First-principles data

Formula; Space group; System; Theory; Result
rocksalt lithium bromide; Fm3̄m; (0 0 1) face, 10.8 Å thin film; DFT-PBEsol; "nearest-neighbor distance averaged over all atoms 2.618 Å; distance between the top and bottom atomic planes of the slab 8.263 Å; minimum atomic pair distance r_min 2.568 Å"
CrB4; Immm; (110) surface, 7.3 Å film; DFT-PBEsol; "nearest-neighbor distance averaged over all atoms 1.768 Å; distance between the top and bottom atomic planes of the slab 5.551 Å; minimum atomic pair distance r_min 1.641 Å"
trigonal Ti₂ZrN₃; P3̄m1; (101̄0) face, 8.0 Å thin film; DFT-PBEsol; "nearest-neighbor distance averaged over all atoms 2.017 Å; distance between the top and bottom atomic planes of the slab 6.770 Å; minimum atomic pair distance r_min 1.923 Å"
AlGaLa; -; thin (100)-oriented layer, roughly 13 angstroms thick, using the ordered phase's crystallographic axes, outermost aluminum atoms replaced by indium; DFT-PBE; "nearest-neighbor distance averaged over all atoms 2.877 Å; vertical distance between the top and bottom atoms 11.63 Å; distance from a substituent to the closest unsubstituted atom of the slab 2.804 Å"
tolbachite (copper(II) chloride); C2/m; freestanding sheet, thickness 1 layer; PBE+D3(BJ); "nearest-neighbor distance averaged over all atoms 2.285 Å; vertical distance between the top and bottom atoms 2.764 Å; unit-cell parameter a 3.312 Å; lattice constant b 6.849 Å"
orthorhombic GaPt₂Sb; Pmn2₁; (1 0 0) face, 5.7 Å thin film; DFT-PBEsol; "nearest-neighbor distance averaged over all atoms 2.528 Å; distance between the top and bottom atomic planes of the slab 4.194 Å; minimum atomic pair distance r_min 2.468 Å"
orthorhombic TaTiGe₂Si₂; F222; (1 1 0) face, 6.3 Å thin film; DFT (LDA); "nearest-neighbor distance averaged over all atoms 2.450 Å; distance between the top and bottom atomic planes of the slab 5.946 Å; minimum atomic pair distance r_min 2.380 Å"
orthorhombic NbHfO₄; Pmmn; (0 1 0) face, 3.6 Å thin film; DFT-PBE; "nearest-neighbor distance averaged over all atoms 1.986 Å; distance between the top and bottom atomic planes of the slab 2.080 Å; minimum atomic pair distance r_min 1.959 Å"
In2AlPAs2; Cm; (010) surface, 6.2 Å film; DFT (LDA); "nearest-neighbor distance averaged over all atoms 2.442 Å; distance between the top and bottom atomic planes of the slab 4.734 Å; minimum atomic pair distance r_min 2.310 Å"
R-niobium pentoxide; -; (1 1 0) face, 7.3 Å thin film; DFT-r2SCAN; "nearest-neighbor distance averaged over all atoms 1.832 Å; distance between the top and bottom atomic planes of the slab 5.891 Å; minimum atomic pair distance r_min 1.806 Å"
orthorhombic ordered W₀.₅Mo₀.₅; Cmmm; (0 1 0) face, 13.5 Å thin film; DFT-PBE; "nearest-neighbor distance averaged over all atoms 2.693 Å; distance between the top and bottom atomic planes of the slab 11.05 Å; minimum atomic pair distance r_min 2.661 Å"
rhombohedral AlGaIn₂O₆; R3̄; (112̄0) face, 5.3 Å thin film; DFT-PBEsol; "nearest-neighbor distance averaged over all atoms 1.911 Å; distance between the top and bottom atomic planes of the slab 4.528 Å; minimum atomic pair distance r_min 1.816 Å"
monoclinic Ta₅ZrC₆; C2/m; (1 0 0) face, 14.4 Å thin film; DFT-PBE; "nearest-neighbor distance averaged over all atoms 2.196 Å; distance between the top and bottom atomic planes of the slab 12.80 Å; minimum atomic pair distance r_min 2.101 Å"
beta-zirconium nitride iodide; -; freestanding sheet, thickness 1 layer; PBE+D3(BJ); "nearest-neighbor distance averaged over all atoms 2.459 Å; vertical distance between the top and bottom atoms 6.961 Å; unit-cell parameter a 3.709 Å"
tetragonal WGeSi; I4mm; (1 1 0) face, 11.6 Å thin film; DFT-PBE; "nearest-neighbor distance averaged over all atoms 2.568 Å; distance between the top and bottom atomic planes of the slab 9.707 Å; minimum atomic pair distance r_min 2.497 Å"
orthorhombic ZrHfN; Pmn2₁; (1 0 0) face, 6.6 Å thin film; DFT-PBE; "nearest-neighbor distance averaged over all atoms 2.138 Å; distance between the top and bottom atomic planes of the slab 4.740 Å; minimum atomic pair distance r_min 2.046 Å"
half-Heusler BiNiMg; -; (1 1 0) face, 11.1 Å thin film; DFT-PBE; "nearest-neighbor distance averaged over all atoms 2.649 Å; distance between the top and bottom atomic planes of the slab 9.051 Å; minimum atomic pair distance r_min 2.543 Å"
monoclinic NbSeSBr₂; C2/m; freestanding sheet, thickness 1 layer; r²SCAN+D3(BJ); "nearest-neighbor distance averaged over all atoms 2.460 Å; vertical distance between the top and bottom atoms 4.052 Å; unit-cell parameter a 6.666 Å; lattice constant b 11.53 Å"
orthorhombic Ti₄CN; Cmmm; (1 0 0) face, 7.1 Å thin film; DFT-PBE; "nearest-neighbor distance averaged over all atoms 2.066 Å; distance between the top and bottom atomic planes of the slab 6.024 Å; minimum atomic pair distance r_min 2.017 Å"
orthorhombic ordered GaAs₀.₈Sb₀.₂; Imm2; (0 1 0) face, 10.2 Å thin film; DFT-PBEsol; "nearest-neighbor distance averaged over all atoms 2.475 Å; distance between the top and bottom atomic planes of the slab 8.726 Å; minimum atomic pair distance r_min 2.447 Å"
rocksalt lanthanum arsenide; Fm3̄m; (1 1 0) face, 11.0 Å thin film; DFT-PBE; "nearest-neighbor distance averaged over all atoms 3.016 Å; distance between the top and bottom atomic planes of the slab 8.665 Å; minimum atomic pair distance r_min 2.958 Å"
trigonal GaNbC₂; P3̄m1; (112̄0) face, 5.3 Å thin film; DFT-PBEsol; "nearest-neighbor distance averaged over all atoms 2.008 Å; distance between the top and bottom atomic planes of the slab 3.648 Å; minimum atomic pair distance r_min 1.966 Å"
monoclinic SnHfSe₃Te; Cm; freestanding sheet, thickness 1 layer; PBE+D3(BJ); "nearest-neighbor distance averaged over all atoms 2.719 Å; vertical distance between the top and bottom atoms 3.458 Å; unit-cell parameter a 3.743 Å; lattice constant b 6.861 Å"
rhombohedral Si₂CGe; R3m; (112̄0) face, 6.6 Å thin film; DFT (LDA); "nearest-neighbor distance averaged over all atoms 1.991 Å; distance between the top and bottom atomic planes of the slab 6.644 Å; minimum atomic pair distance r_min 1.819 Å"
SrRuO3; Pnma; (100) surface, 5.5 Å film; DFT-PBEsol; "nearest-neighbor distance averaged over all atoms 2.020 Å; distance between the top and bottom atomic planes of the slab 4.995 Å; minimum atomic pair distance r_min 1.858 Å"
monoclinic ordered ZrSi₁.₅Ge₀.₅; C2; (1 0 0) face, 9.0 Å thin film; DFT-PBE; "nearest-neighbor distance averaged over all atoms 2.615 Å; distance between the top and bottom atomic planes of the slab 6.722 Å; minimum atomic pair distance r_min 2.529 Å"
orthorhombic Pt₄Ru; Immm; (0 0 1) face, 6.9 Å thin film; DFT-PBEsol; "nearest-neighbor distance averaged over all atoms 2.640 Å; distance between the top and bottom atomic planes of the slab 5.218 Å; minimum atomic pair distance r_min 2.609 Å"
cubic boron arsenide; F4̄3m; (1 1 0) face, 10.1 Å thin film; DFT-PBEsol; "nearest-neighbor distance averaged over all atoms 2.037 Å; distance between the top and bottom atomic planes of the slab 8.787 Å; minimum atomic pair distance r_min 1.999 Å"
monoclinic TaHf₂S₅Se; Cm; freestanding sheet, thickness 1 layer; PBE+D3(BJ); "nearest-neighbor distance averaged over all atoms 2.511 Å; vertical distance between the top and bottom atoms 3.188 Å; unit-cell parameter a 3.524 Å; lattice constant b 18.37 Å"
cotunnite (PbCl2); Pnma; (010) surface, 6.7 Å film; DFT-r2SCAN; "nearest-neighbor distance averaged over all atoms 2.811 Å; distance between the top and bottom atomic planes of the slab 7.007 Å; minimum atomic pair distance r_min 2.690 Å"
rhombohedral CoRh; R3̄m; (112̄0) face, 6.5 Å thin film; DFT-PBEsol; "nearest-neighbor distance averaged over all atoms 2.463 Å; distance between the top and bottom atomic planes of the slab 5.100 Å; minimum atomic pair distance r_min 2.369 Å"
MoNb; -; thin (010)-oriented layer, film thickness ~9 Å, {110}-oriented with respect to the parent cubic axes, Ta in place of the outermost Mo; DFT-PBE; "nearest-neighbor distance averaged over all atoms 2.779 Å; vertical distance between the top and bottom atoms 6.995 Å; distance from a substituent to the closest unsubstituted atom of the slab 2.779 Å"